[RuCl2(CO)3]2 + O3 + H2 thermal ALD of Ru on an Ru(0001) substrate, reactants dosed in the order listed, doses: 10 Pa for 2 s then 100 Pa for 10 s then 100 Pa for 10 s, with 5 s purges by a mean-field microkinetic model on RPBE//rev-vdW-DF2 (worse than guessing on published processes) (remark: this model missed its lab check; the model has no sink for the precursor's carbon, so any that stays limits growth; self-limited growth) → net per-cycle Ru growth at 200 °C 0.45 atoms/nm², net per-cycle Ru growth at 300 °C 2.1 atoms/nm²
thermal atomic layer deposition of RuSi from sequential pulses of [RuCl2(CO)3]2 and then SiH3N(CH3)2 on the Ru/Si-terminated (110) surface of CsCl-type RuSi, doses: 10 Pa for 2 s then 100 Pa for 10 s, with 5 s purges by a mean-field microkinetic model on r2SCAN+rVV10//rev-vdW-DF2 (worse than guessing on published processes) (remark: this model missed its lab check; growth from the precursor alone may be false; the model has no sink for the precursor's carbon, so any that stays limits growth; some by-products' volatility is assumed; saturation is unsure, as dense layers rebuild the surface; self-limited growth, with solid C favoured) → net per-cycle Ru growth at 200 °C 5.5 atoms/nm², net per-cycle Si growth at 200 °C 4.9 atoms/nm²